First-principles data

We ran ωB97X-D3(BJ) on the gas-phase conversion of WO(NH₂)₃Cl to WO(NH₂)₄ via protonolysis by NH₃ with release of HCl and found that its W-Cl distance (reacting bond in the first reactant) is 2.47 Å, its W-Cl Mayer bond order (reacting bond in the first reactant) is 0.73, its Hirshfeld charge on the W in the first reactant is 0.76 e, its H-N distance (reacting bond in the second reactant) is 1.01 Å and its H-N Mayer bond order (reacting bond in the second reactant) is 1.00.